DFT results

The reaction ZnEt2 → ZnEt* + Et* (ZnEt2 = diethylzinc) at a full inhibitor layer of butanethiol (bound by BuSH → C4H9S* + ½ H2; 5.6 per nm²), less one molecule per cell, on bare TiN(100) (1.78 nm² cell) was studied in optB88-vdW//r2SCAN+rVV10 (remark: not checked against measurements; other bonds change too; the inhibitors move aside, over an unknown barrier; the reference layer relaxed to a lower form), where its reaction energy (from the separated reactants to the adsorbed products) equals -0.11 eV. The reaction [C7H8N]* + Ru(tmm)(CO)3 → [C7H8N]Ru(tmm)(CO)2* + CO (Ru(tmm)(CO)3 = tricarbonyl(trimethylenemethane)ruthenium) at a full inhibitor layer of p-toluidine (bound by toluidine → C7H8N* + ½ H2; 1.9 per nm²) on bare Ru(0001) (1.57 nm² cell) was studied in optB88-vdW//r2SCAN+rVV10 (remark: not checked against measurements), where its reaction energy (from the separated reactants to the adsorbed products) equals 0.25 eV and its reaction energy (from the separated reactants to the separated products) equals 0.51 eV. Within r2SCAN+rVV10, the reaction O-[C6H11]* + MoO2Cl2 → O-MoOCl2(O[C6H11])* at a full inhibitor layer of 3-hexyne (bound by hexyne + H* → C6H11*; 2.5 per nm²), less one molecule per cell, on amorphous HfO2 surface with an OH density of 6.7 nm⁻² (1.19 nm² surface unit cell) (remark: not checked against measurements; one patch of a glass that a learned potential made) is found to have a reaction energy (from the separated reactants to the adsorbed products) of -0.72 eV. Within HSE06-D3(BJ)//r2SCAN+rVV10, the reaction Ru(dmbd)(CO)3 → Ru(dmbd)(CO)2* + CO (Ru(dmbd)(CO)3 = tricarbonyl(2,3-dimethylbutadiene)ruthenium) on β-Si3N4(0001) slab with surface densities of 6.0 nm⁻² for Cl and 6.0 nm⁻² for NH (1.50 nm² surface unit cell) (remark: not checked against measurements) is found to have a reaction energy (from the separated reactants to the adsorbed products) of 0.94 eV, a reaction energy (from the separated reactants to the separated products) of 1.06 eV and a desorption energy of the gaseous product of 0.12 eV. The reaction TiI4 → TiI3* + I* at a full inhibitor layer of butanethiol (bound by BuSH → C4H9S* + ½ H2; 6.1 per nm²), less one molecule per cell, on clean copper (111) surface (1.48 nm² surface unit cell) was studied in optB88-vdW//r2SCAN+rVV10 (remark: not checked against measurements; includes a rearrangement of the surface; other bonds change too; the inhibitors move aside, over an unknown barrier), where its reaction energy (from the separated reactants to the adsorbed products) equals -0.28 eV. Within HSE06-D3(BJ)//r2SCAN+rVV10, the reaction Mo(NMe2)3* + H2 → MoH(NMe2)2* + HNMe2 on methylated amorphous SiO2 (a model of SiOCH), with 2.8 Si-CH3 and 1.4 OH per nm², carrying the product of O-H* + Mo(NMe2)4 → O-Mo(NMe2)3* + HNMe2 (1.45 nm² surface unit cell) (remark: not checked against measurements; a structure isn't fully relaxed; one patch of a glass that a learned potential made; the reference surface isn't in its lowest form; the reference surface relaxed to a lower form; the slab may have a lower form) is found to have a reaction energy (from the separated reactants to the adsorbed products) of -0.16 eV, a reaction energy (from the separated reactants to the separated products) of 0.64 eV and a desorption energy of the gaseous product of 0.80 eV. The reaction [C4H9S]* + WOCl4 → Cl* + [C4H9S]WOCl3 at a full inhibitor layer of butanethiol (bound by BuSH → C4H9S* + ½ H2; 6.1 per nm²) on bare W(110) (1.48 nm² cell) was studied in optB88-vdW//r2SCAN+rVV10 (remark: not checked against measurements), where its reaction energy (from the separated reactants to the adsorbed products) equals 0.93 eV and its reaction energy (from the separated reactants to the separated products) equals 1.42 eV. The reaction Ru(cymene)* + H2 → RuH(cymene)* + H* (with that H on an atom that held the fragment) on amorphous MoO3 with 4.1 OH per nm² (a model of molybdenum's native oxide), carrying the product of Ru(cymene)(chd) → Ru(cymene)* + chd (1.46 nm² surface unit cell) was studied in rev-vdW-DF2//r2SCAN+rVV10 (remark: not checked against measurements; one patch of a glass that a learned potential made; the precursor's own reaction is doubtful), where its reaction energy (from the separated reactants to the adsorbed products) equals -0.08 eV. The reaction O-H* + RuCp2 → O-Ru(C5H5)* + CpH (RuCp2 = bis(cyclopentadienyl)ruthenium) on Si(100)-(2×1):OH,H (one pair per dimer, OH confined to one side of the dimer row) (1.18 nm² surface unit cell) was studied in optB88-vdW//r2SCAN+rVV10 (remark: not checked against measurements), where its reaction energy (from the separated reactants to the adsorbed products) equals 0.23 eV, its reaction energy (from the separated reactants to the separated products) equals 1.85 eV, its reaction energy (from the separated reactants to the separated products, with the surface annealed) equals 1.48 eV and its desorption energy of the gaseous product equals 1.62 eV. The reaction Mo(NMe2)4 → Mo(NMe2)3* + NMe2* (Mo(NMe2)4 = tetrakis(dimethylamido)molybdenum) on amorphous WO3 surface bearing 4.1 OH groups per square nanometer, a model of the native oxide on W metal (1.46 nm² surface unit cell) was studied in HSE06-D3(BJ)//r2SCAN+rVV10 (remark: not checked against measurements; its electronic state is in doubt; one patch of a glass that a learned potential made), where its reaction energy (from the separated reactants to the adsorbed products) equals -1.69 eV. The reaction [C4H7O]* + MoO2Cl2 → Cl* + [C4H7O]MoO2Cl* at a full inhibitor layer of butanal (bound by butanal → C4H7O* + ½ H2; 5.4 per nm²), less one molecule per cell, on bare Pt(111) (1.67 nm² cell) was studied in rev-vdW-DF2//r2SCAN+rVV10 (remark: not checked against measurements; the reference layer relaxed to a lower form), where its reaction energy (from the separated reactants to the adsorbed products) equals 0.27 eV.